Simulation summary

Calculations on tetragonal Cu2HgSiTe4(001) deposited on orthorhombic InBr(010) with r2SCAN+rVV10 yield a work of separation of 0.388 J/m², a shortest distance across of 2.63 Å and an interface dipole of 0.413 eV.

Calculations on Fm-3m KH(110) on I-42d CuGaS2(101) with r2SCAN+rVV10 yield a work of separation of 1.09 J/m², a shortest distance across of 1.56 Å and an interface dipole of -2.07 eV.

Calculations on tetragonal Nb5Se4(100) deposited on tetragonal Zr5Te4(100) with r2SCAN+rVV10 yield a work of separation of 0.626 J/m², a shortest distance across of 2.51 Å and a contact potential of 0.593 eV.

With r2SCAN+rVV10, we obtain for hexagonal Y5Ge3(0001) deposited on hexagonal Ru(0001) a work of separation of 3.22 J/m², a shortest distance across of 2.45 Å and a contact potential of -1.75 eV.

With r2SCAN+rVV10, we obtain for Im-3m Li(100) on I4/mcm W5Si3(100) a work of separation of 2.22 J/m², a shortest distance across of 2.44 Å and a contact potential of -1.35 eV.

Calculations on the LaAgP2Se6 homobilayer with r2SCAN+rVV10 (remark: this method failed a lab check: work of separation) yield a work of separation of 0.264 J/m².

Calculations on orthorhombic SiSe2(010) deposited on cubic InP(100) with r2SCAN+rVV10 yield a work of separation of 0.367 J/m², a shortest distance across of 3.15 Å and an interface dipole of -0.772 eV.

Calculations on trigonal PtSe2(0001) deposited on enargite-type Cu3PSe4(010) with r2SCAN+rVV10 (remark: this method failed a lab check: work of separation) yield a work of separation of 0.451 J/m².